Simulation summary

Calculations on Al2HfN3 in P-3m1 with r²SCAN yield a volume of 11.1 Å³ per atom.
With r2SCAN+rVV10, we obtain for Sn₂SiO₄ in No. 2 a volume of 15.6 Å³ per atom.
With r²SCAN, we obtain for PdVSe₄ in No. 166 a volume of 22.8 Å³ per atom.
With r2SCAN+rVV10, we obtain for InTe₂ in No. 14 a volume of 34.9 Å³ per atom.
Calculations on NbWS₅ in No. 6 with r2SCAN+rVV10 yield a volume of 19.1 Å³ per atom.
Calculations on Nb₆Si₅ in No. 72 (without spin polarization) with r²SCAN yield a volume of 15.7 Å³ per atom.
Calculations on Sc₄Pt₄BiSb₃ in No. 215 with r²SCAN yield a volume of 21.7 Å³ per atom.
Calculations on Al₂Zr₃P₈O₂₄F₁₀ in No. 2 with r2SCAN+rVV10 yield a volume of 13.1 Å³ per atom.